First-principles data

Q: What does LDA give for Ti2Mo2S5Se3 (P3m1) (+1.12% shear strain between [11-20] and [1-100])?
A: The density of states within about 0.4 eV of the Fermi energy is 0.294 states/eV per atom, the strain energy is 0.420 meV atom⁻¹ and the σ_shear is 0.630 GPa.